1. Ti2Rh5As (Pbam): r²SCAN mean Bader charge (Ti) 1.56 e, mean Bader charge (Rh) -0.61 e, mean Bader charge (As) -0.06 e